hydroxylated monoclinic HfO2(-111), with 2.3 terminal OH and 2.3 bridging OH per nm², band of the antisymmetric Hf-O stretch of O bonded to C and two Hf (mixed with the symmetric Hf-O stretch of OH bonded to two Hf; one mode per cell) at the reacting site after the step O-H* + Hf(OMe)4 → O-Hf(OMe)3* + MeOH, 1.3 nm² cell by rev-vdW-DF2 (remark: not checked against measurements; the product may have lower forms; less sure, as it couples to atoms that were held) => per-cell infrared absorption intensity for light polarized normal to the surface 19 km/mol
slab of Si(111) in which every first-layer atom is bonded to one OH, etch step (*Si)3Si(OH) + HF(g) + HF(g) → (*Si)3SiF + HF(g) + H2O(g) (HF replacing OH, with a second HF as the proton's relay), supercell cross-section 1.15 nm² by r2SCAN+rVV10 (remark: not checked against measurements) => E<sub>coads</sub> (both molecules before reaction, negative when bound) -1.69 eV, energy of reaction for infinitely separated reactants and products -0.31 eV, energy of reaction from infinitely separated reactants to surface-bound products prior to desorption -1.75 eV, ΔE for desorbing both volatile reaction products 1.44 eV
the transition state of the gas-phase oxidative addition Ir(hfac)(CO)2 + SiH2Cl2 → IrH(SiHCl2)(hfac)(CO)2, singlet path; hfac: hexafluoroacetylacetonate by ωB97X-D3(BJ) => length of the breaking Si–H bond 1.57 angstrom, Mayer bond order of the breaking Si–H bond 0.73, r_Ir–Si (forming bond) 2.58 angstrom, MBO(Ir···Si) for the bond being formed 0.44, r_Ir–H (forming bond) 1.91 angstrom, MBO(Ir···H) for the bond being formed 0.21
amorphous mixed oxide of indium, gallium and zinc in the atomic proportions 2:1:3, O atom (bonded to 1 Ga and 3 Zn; 3.28 Å from the defect) at an O vacancy (charge 0; the missing O was bonded to 3 In; nearest metals In at 1.9 Å, In at 2.0 Å, In at 2.6 Å, Ga at 2.7 Å and Ga at 3.2 Å) by DFT-r2SCAN (remark: such values missed their lab check; a learned potential made the glass; the sign means little, as η is near 1) => ¹⁷O C_Q 1.41 MHz, EFG asymmetry parameter η 0.96
atomic I adsorbed on Co/Si-terminated CoSi2(110) by rev-vdW-DF2 (remark: this method missed its lab check) => adsorption energy E<sub>ads</sub> (negative = bound) -2.63 eV, ΔE<sub>form</sub> (ref. HI(g) and H<sub>2</sub>(g)) -1.51 eV
cleavage of the Si–N bond by aqueous F⁻ in the SiF<sub>3</sub>-N(CH<sub>3</sub>)<sub>2</sub> cluster model of SiCN, associative pathway, 3 additional explicit waters, etchant concentration 1 mol/L by r2SCAN-D4/SMD//B3LYP-D4 (remark: this method missed its lab check; the change with temperature is unreliable; rough, as its top isn't a saddle; ωB97M-V's Si-N barriers are far below those from measured etch rates) => log10(k<sub>Eyring</sub>/s⁻¹) per bond at 80 °C with 1 mol/L etchant 6.1
[Cu(C<sub>5</sub>H<sub>10</sub>NO<sub>2</sub>S)(H<sub>2</sub>O)<sub>3</sub>]⁺ + e⁻ ⇌ [Cu(C<sub>5</sub>H<sub>10</sub>NO<sub>2</sub>S)(H<sub>2</sub>O)<sub>2</sub>] + H<sub>2</sub>O couple in water, ligand, in any protonation state: L-methioninate by LC-ωPBE-D3(BJ)/SMD//B3LYP-D4 with no outer waters and a literature proton hydration energy (remark: the same calculation in ωB97M-V/SMD missed its lab check; the method's mean absolute error on like measurements is 0.44 V) => standard reduction potential vs. SHE 0.34 V
aqueous Ge-Si oxidation by CH3CO3H (SiGe cluster model: Ge(OH)<sub>2</sub>F-SiH<sub>3</sub>), with 3 extra water molecules treated explicitly, 1 mol L⁻¹ etchant, oxidation via a multistep mechanism by r2SCAN-D4/SMD//B3LYP-D4 (remark: this method missed its lab check; ωB97M-V's barriers for Ge and SiGe are far above those from measured etch rates) => largest free energy barrier at 25 °C measured from the reactants or any preceding minimum 53.4 kJ mol⁻¹, log10(k<sub>Eyring</sub>/s⁻¹) per bond at 25 °C with 1 mol/L etchant 3.4